Simulation summary

alpha-OsP4(010) slab (space group P2_1/c), film thickness 4.7 Å; HISS; conduction band minimum below the vacuum level 4.87 eV
Po3Bi2 (space group R-3m), freestanding sheet, 1 monolayer; HSEsol; conduction band minimum below the vacuum level 4.45 eV